First-principles data

Compound & Symmetry & Case & Theory & Remark & Result \\
\hline
m-hafnium oxide & - & N–Sc defect pair (N_O–Sc_Hf), charge -1, spin 1/2, on the O site with 4 Hf at a mean 2.20 Å, about C1 symmetry, nucleus: O with 3 Hf at 2.04 to 2.16 Å, 2.78 Å from the atom with the most spin & r2SCAN on HSE06 geometries & this charge is never the stable one & CQ(¹⁷O) -0.54 MHz; integrated spin magnetization in the atom's Voronoi volume 0.036 electrons \\
sapphire (alumina) & - & C–vacancy defect pair (C_Al–V_Al), charge 0, spin 1, about C1 symmetry, nucleus: O with 3 Al at 1.87 to 1.94 Å, 9.36 Å from the atom with the most spin & r2SCAN on HSE06 geometries & the ground state is unsure & CQ(¹⁷O) -10.8 MHz; integrated spin magnetization in the atom's Voronoi volume 0.676 electrons \\
monoclinic zirconia & - & Mg–Y defect pair (Mg_Zr–Y_Zr), charge 0, spin 1/2, about C1 symmetry, nucleus: O with 1 O at 1.32 Å, 1 Mg at 2.30 Å and 1 Zr at 2.32 Å, with the most spin & r2SCAN on HSE06 geometries & the sign means little, as η is near 1 & CQ(¹⁷O) 14.6 MHz \\
HZO & Pc, No. 7 & W–H defect pair (W_Hf–H_i), polar orthorhombic phase, Hf and Zr in alternate (001) planes, charge +1, spin 1, about C1 symmetry, nucleus: O with 1 W at 2.07 Å, 2 Zr at 2.15 to 2.28 Å and 1 Hf at 2.23 Å, 2.07 Å from the atom with the most spin & r2SCAN on HSE06 geometries & the sign means little, as η is near 1 & CQ(¹⁷O) 1.58 MHz \\